Calculated properties

Ir2 Nb1 Ru1 in #123, Ni atom occupying an Ir lattice site, 1 out of 16 by r2SCAN => DOS near E_F (about ±0.4 eV) 0.657 states/eV per atom
O1 Pb3 Zr5 in #193, neutral Pb vacancy, supercell size: 36 atoms by HSE06 => DOS near E_F (about ±0.4 eV) 0.483 states/eV per atom
Ba1 Sr3 Zn2 in #12 by HSE06 => DOS near E_F (about ±0.4 eV) 0.962 states/eV per atom
CrB-type TaB by r²SCAN+D3(BJ) => DOS near E_F (about ±0.4 eV) 0.196 states/eV per atom
CaLaPd5As2 in P4/mmm, neutral As-on-Pd antisite (12-fold site), 36-atom cell by r2SCAN => DOS near E_F (about ±0.4 eV) 0.363 states/eV per atom
N2 Ti5 in #2 by HSE06 => DOS near E_F (about ±0.4 eV) 0.417 states/eV per atom
In4 Mg1 Pt1 in #140, Ni atom occupying a Pt lattice site, 1 out of 4 by HSEsol => DOS near E_F (about ±0.4 eV) 0.332 states/eV per atom
Cu1 Ni2 Ti1 in #123, neutral antisite Cu on the Ni sublattice, supercell size: 32 atoms by r²SCAN+rVV10 => DOS near E_F (about ±0.4 eV) 0.503 states/eV per atom
Br4 Cl2 Ni1 Rb2 in #139 by PBEsol => DOS near E_F (about ±0.4 eV) 0.300 states/eV per atom
N7 Sc5 Y2 in #71 by PBEsol => DOS near E_F (about ±0.4 eV) 0.045 states/eV per atom
Au3 In1 Sn4 Sr2 in #115 by HSE06 => DOS near E_F (about ±0.4 eV) 0.227 states/eV per atom
Al1 Pt2 Ti1 in #123 by HSE06 => DOS near E_F (about ±0.4 eV) 0.510 states/eV per atom
Li1 S2 Sn1 in #166, neutral Li vacancy, supercell size: 28 atoms by rev-vdW-DF2 => DOS near E_F (about ±0.4 eV) 0.354 states/eV per atom
Ag3 Pd1 Sc4 in #123, neutral antisite Ag on the Sc sublattice (8-fold site), supercell size: 32 atoms by r²SCAN+D3(BJ) => DOS near E_F (about ±0.4 eV) 0.761 states/eV per atom
MnFeSi2 in P4/mmm by HSE06 => DOS near E_F (about ±0.4 eV) 0.522 states/eV per atom
Cd1 Se4 Sn3 in #123 by r2SCAN => DOS near E_F (about ±0.4 eV) 0.093 states/eV per atom
C1 N1 Nb1 Ta1 in #186, neutral N vacancy, supercell size: 32 atoms by HSE06 => DOS near E_F (about ±0.4 eV) 0.249 states/eV per atom
Al3 Ca2 Pt1 in #194 by r2SCAN => DOS near E_F (about ±0.4 eV) 0.329 states/eV per atom
Ru4Zn2SnGe in P4/mmm by HSE06 => DOS near E_F (about ±0.4 eV) 0.700 states/eV per atom
SrPt2Cd4 in P42/mnm by r2SCAN => DOS near E_F (about ±0.4 eV) 0.350 states/eV per atom
ScPdSn in P-62m by MS2 => DOS near E_F (about ±0.4 eV) 0.375 states/eV per atom
Nb5 O8 Sr1 in #83 by HSE06 => DOS near E_F (about ±0.4 eV) 0.123 states/eV per atom
Bi1 O8 Sc2 W1 in #65, neutral antisite Bi on the Sc sublattice, supercell size: 24 atoms by PBEsol => DOS near E_F (about ±0.4 eV) 0.115 states/eV per atom
Hf3MoC2N2 in C2 by PBEsol => DOS near E_F (about ±0.4 eV) 0.325 states/eV per atom